Computed values

According to r2SCAN ΔSCF on HSE06 geometries, an added F atom (bonded to 1 Zn at 2.09 Å and 2 Hf at 2.19 to 2.52 Å; 0.2 Å into the amorphous HfO2 from the interface) at an O vacancy with added 2 F (charge 0; 1.4 Å into the amorphous HfO2 from the interface) in a stack of a-HfO₂/a-InGa₃Zn₂O₈ stack (remark: atoms' shifts narrowly missed their lab check; one small model of the interface; includes a wider rearrangement of the stack) has a core-level F 1s binding energy (on a scale that puts the mean O 1s line of the amorphous HfO2 at 531 eV, calibrated to one measured line of each element) of 685.55 eV.

At the HSE06 ΔSCF on r2SCAN+rVV10 geometries level, a surface F atom (bonded to Al; level with the adsorbate-free surface's top heavy atom; one of 3 alike) beside intact adsorbed MeOH on partially F-terminated AlN(0001) (three F to every four top Al atoms) (coverage 1.00 per nm²) (remark: its lab check passed, but had no case like this; the slab has an unscreened polarization field; the slab's own field lowers the top's lines by roughly 0.55 eV against the substrate's; a bond of the surface opens) shows a core-level F 1s binding energy (from the vacuum level of the adsorbate-free surface, calibrated to one measured line) of 690.54 eV.

At the r2SCAN ΔSCF on r2SCAN+rVV10 geometries level, a surface F atom (bonded to C of the adsorbate; 1.7 Å above the adsorbate-free surface's top heavy atom) beside reacted CH2 (turned into CH2F (with F from the slab, on Al)) on (0001) face of alpha-phase Al₂O₃, fluorinated to 15.3 bridging F per nm² (coverage 0.73 per nm²) (remark: its lab check passed, but had no case like this; other products may be lower) shows a core-level F 1s binding energy (from the vacuum level of the adsorbate-free surface, calibrated to one measured line) of 691.63 eV.

At the PBEsol ΔSCF on r2SCAN+rVV10 geometries level, an F atom (bonded to 3 La of the surface) of reacted SF6 (split into F4S (on La) and 2 × F (on La)) on bare hexagonal La2O3(0001) (coverage 0.83 per nm²) (remark: its lab check passed, but had no case like this; other products may be lower; a little less sure, as it converged slowly) shows a core-level F 1s binding energy (from the vacuum level of the adsorbate-free surface, calibrated to one measured line) of 688.20 eV.